First-principles data

Crystal & Space group & Case & Method & Remark & Result \\
\hline
magnesium sulphide & F4̄3m & - & DFT-HSE06 & - & calculated bandgap energy 4.59 eV \\
Ge(SeO₃)₂ & P2₁/c & - & DFT-r2SCAN & - & enthalpy of formation -1.12 eV per atom \\
AlGeO3 & P-31m & - & DFT-HSE06 & - & lattice thermal conductivity along the most conductive direction at 300 K from the Boltzmann transport equation with HSE06 56.18 W m⁻¹ K⁻¹ \\
Zn5Te4S & Imm2 & - & DFT-r2SCAN & - & highest principal lattice thermal conductivity (LTC) at 300 K from an r2SCAN phonon BTE calculation 9.49 W m⁻¹ K⁻¹ \\
Y3Zr5O3N4 & R3m & - & phonons alone in r²SCAN, at 300 K & - & electron MFP at 300 K from r²SCAN 3.0 nm \\
AgCd₂GaTe₄ & Cm & - & DFT-HSE06 & - & smallest vertical energy difference, up to 5 eV, between the electron band and the next band near the conduction band edge in HSE06 1.28 eV \\
K₂CuTaSe₄ & Fddd & - & r²SCAN+rVV10 & - & mass per unit volume 4.66 g/cc; energy above the convex hull of competing phases -9 meV per atom; atomization energy per atom 4.23 eV per atom \\
Sr₃Ir & Cmcm & - & rev-vdW-DF2 & - & mass per unit volume 5.38 g/cc; energy above the convex hull of competing phases 3 meV per atom; DOS at EF 0.62 per eV per atom \\
CaZr₂Pd₉ & P4/mmm & - & DFT-r2SCAN & - & magnetic moment per atom 0.00 Bohr magnetons per atom \\
SrAu₂Ga₂ & P4/nmm & - & DFT-r2SCAN & - & mass per unit volume 9.65 g/cc; energy above the convex hull of competing phases -21 meV per atom; atomization energy per atom 3.50 eV per atom; DOS at EF 0.41 per eV per atom \\
LT-TiPtGe & - & - & r²SCAN+rVV10 & - & κ_lat along the a axis at 300 K from the phonon Boltzmann equation in r2SCAN 28.87 W m⁻¹ K⁻¹; BTE-calculated b-direction phonon thermal conductivity κph at 300 K in r2SCAN 28.87 W m⁻¹ K⁻¹; c-axis lattice thermal conductivity at 300 K from the Boltzmann transport equation with r2SCAN 28.87 W m⁻¹ K⁻¹; cutoff MFP giving half of the total lattice thermal conductivity at 300 K by the BTE with the r2SCAN meta-GGA 182.0 nm; r2SCAN-BTE orientationally averaged lattice thermal conductivity at 300 K in the isotopically pure limit 29.84 W m⁻¹ K⁻¹; τ_4ph⁻¹/τ_tot⁻¹ for heat-carrying modes (r2SCAN-BTE, T = 300 K) 2.9 % \\
AuSnTe & Pca2₁ & - & DFT-r2SCAN & - & hyperbolic window width ΔE 0.00 eV; chroma √(a*² + b*²) 3; CIELAB lightness 80; a* value 3; CIELAB b* -1; smallest eigenvalue of the plasma frequency tensor 3.56 eV \\
BaPt₅Ge₂ & Pnma & - & DFT-r2SCAN & - & volume 18.8 Å3/atom \\
Li5Cu2Fe5O12 & C2 & - & r²SCAN+U & without scattering by spins & a-axis lattice thermal conductivity κ_lat at 300 K (r2SCAN+U, phonon BTE) 5.18 W m⁻¹ K⁻¹; b-axis lattice thermal conductivity κl at T = 300 K from Boltzmann transport theory at the r²SCAN+U level 6.86 W m⁻¹ K⁻¹; κL along c at 300 K (r2SCAN+U, phonon BTE) 5.72 W m⁻¹ K⁻¹; maximum directional κL at 300 K from the r2SCAN+U phonon Boltzmann transport equation 6.86 W m⁻¹ K⁻¹; directionally averaged isotopically pure lattice thermal conductivity κ_lat at 300 K from the Boltzmann transport equation with r²SCAN+U 5.88 W m⁻¹ K⁻¹ \\
Ca₃(BO₃)P & P6₃/mmc & temperature: 300, mass of: Ca, mass: 87.6 & Boltzmann equation in r²SCAN, with Ca's mass set to 87.6 & - & share of κ_lat due to interband phonon tunnelling at 300 K (r2SCAN, Boltzmann equation, mass substitution on one element) 8.00 %; four-phonon contribution to the total scattering rate of heat-carrying phonons at 300 K with one element's mass modified (BTE, r2SCAN) 7.4 %; κ-weighted median phonon MFP at 300 K with mass substitution on one element (Boltzmann transport, r2SCAN meta-GGA) 28.0 nm; BTE-calculated LTC along the a axis at 300 K using r2SCAN with one element assigned a different mass 2.45 W m⁻¹ K⁻¹; κL along b at 300 K (r2SCAN, phonon BTE, modified mass for one element) 2.45 W m⁻¹ K⁻¹; lattice thermal conductivity along the c axis at 300 K (BTE, r2SCAN, one element's mass modified) 3.03 W m⁻¹ K⁻¹ \\
Ti₂NbAl₅ & I4/mmm & - & DFT-r2SCAN & - & modulus of elasticity in shear 83 GPa; E 204 GPa \\